First-principles data

monoclinic Ca3AsP [C2/c, no. 15]; r2SCAN+rVV10 shifted to the HSE06 gap; refractive index at long wavelengths 2.65; electronic permittivity 7.03; refractive index at 589 nm 3.22; birefringence at long wavelengths 0.036; birefringence at 589 nm 0.114; onset of direct absorption at 1 per μm 2.09 eV
orthorhombic Tl5AsS4Cl2 [Amm2, no. 38]; r2SCAN+rVV10; field gradient Vzz (As) -1.42 ×10²¹ V/m²; field gradient's asymmetry (As) 0.77; quadrupole coupling size (As) 10.7 MHz; highest NQR line (As) 5.85 MHz; field gradient Vzz (Cl) -3.37 ×10²¹ V/m²; field gradient's asymmetry (Cl) 0.07
tetragonal ScHfGa2 [P4/mmm, no. 123]; r²SCAN; states at the Fermi level per eV per atom of its element (Sc 3d) 0.98; states at the Fermi level per eV per atom of its element (Hf 5d) 0.86; states at the Fermi level per eV per atom of its element (Ga 4s) 0.037; states at the Fermi level per eV per atom of its element (Ga 4p) 0.24
orthorhombic Ti4CP2 [Pbam, no. 55]; r²SCAN; permittivity at 633 nm (ε1) 2.9; permittivity at 633 nm (ε2) 13
tetragonal BaPd4Al8 [I4/mmm, no. 139]; r²SCAN; energy of formation -0.61 eV/atom
orthorhombic MnSiPO [Pmc21, no. 26]; r²SCAN; electron density of states mass 2.8 m_e; effective density of conduction states at 300 K 1.2e+20 per cm³; distance to the next conduction band of its spin 0.05 eV; hole mass 0.98 m_e; hole density of states mass 2.4 m_e; effective density of valence states at 300 K 9.3e+19 per cm³
MnPd9Ga2 [P4/mmm]; r²SCAN; resistivity times mean free path along worst axis 22.0 ×10⁻¹⁶ Ω m²
monoclinic Cs2Sn2SeS2 [C2/m, no. 12]; r2SCAN+rVV10; electron mass (along b) 1.0 m_e; electron mass (along a) 1.3 m_e; electron mass (normal to the ab plane) 4.3 m_e